First-principles data

We ran HSEsol on a sheet of ZnS2C2O6F6 (R-3) (2 layers) and found that its calculated Eg^dir is 8.215 eV. When the (100) facet of potassium sodium niobium oxide (K₂NaNbO₄) (I4̄, no. 82) (film 14.3 angstroms in thickness) is calculated with DFT-HSE06, the calculated Eg is 4.67 eV. We ran optB88-vdW on intermetallic Hf₅TaFe₄ (101) (P4/mmm, no. 123) (film 9.2 angstroms in thickness) (remark: doubtful: it includes the strain energy of another functional's geometry) and found that its surface energy is 2.89 J/m2. When Ba1 O6 Rh1 Te1 (112̄0) (P312, no. 149) (film 7.8 angstroms in thickness) is calculated with HISS, the calculated Eg is 0.00 eV. We ran HSEsol on the point defect Hf_Mo in intermetallic TiTaMoRu (F4̄3m, no. 216) (1 out of 8) and found that its density of states within about 0.4 eV of the Fermi energy is 0.470 states/eV per atom. When the point defect Au_Pd⁰ in intermetallic Pd₃Au₃Ag (P6₃/m, no. 176) (supercell of 28 atoms) is calculated with DFT-r2SCAN (remark: doubtful: the average over energy may be far from the value at the Fermi level itself, and can even change the other way), the density of states within about 0.4 eV of the Fermi energy is 0.501 states/eV per atom. When the point defect Ag_Zn in O6 Sr2 Te1 Zn1 (C2/m, no. 12) (1 out of 4) is calculated with DFT-PBEsol, the total magnetization of the cell is 1 μB and the highest spin moment of any atom is 0.423 μB. When a (110) film of intermetallic Zr₃Ag₅ (ca. 7 Å thick) is calculated with DFT-r2SCAN, the density of states within about 0.2 eV of the Fermi energy is 0.719 states/eV per atom. We ran DFT-r2SCAN on the (101̄0) facet of chromium palladium arsenide (CrPdAs) (P6̄2m, no. 189) (film 11.2 angstroms in thickness) and found that its surface energy is 1.01 J/m2. We ran PET-OMAD-S (machine-learned potential) on ordered Cd₀.₂Zn₀.₈S (Imm2, no. 44) and found that its average volume per atom is 20.2 A^3/atom. We ran DFT-r2SCAN on intermetallic PdAg₄Sn (010) (C2/m, no. 12) (film 4.3 angstroms in thickness) and found that its surface energy is 0.89 J/m2. We ran DFT-r2SCAN on the point defect Nb_U in AlB2-type UB₂ (1 out of 12) and found that its lattice constant a is 3.082 angstrom, its lattice constant c is 3.971 angstrom, its mean distance between the dopant and its 12 nearest neighbours is 2.596 angstrom and its atomic volume change ΔΩ/Ω0 is -0.880 %. We ran TM on calcium copper phosphide (CaCuP₂) (Cmcm, no. 63) (remark: doubtful: it includes the strain energy of another functional's geometry) and found that its enthalpy of formation is -0.60 eV per atom. We ran N12 on the (100) facet of rubidium copper tantalum sulfide (Rb₂CuTaS₄) (Fddd, no. 70) (film 6.9 angstroms in thickness) and found that its work function Φ is 3.54 eV. When a sheet of beta-As₂Te₃ (R3̄m, no. 166) (thickness of 3 layers) is calculated with MVS, the average electron effective mass is 0.41 m_e. When a (001) film of intermetallic Nb₂W (ca. 10 Å thick) is calculated with DFT (LDA), the density of states within about 0.2 eV of the Fermi energy is 1.324 states/eV per atom.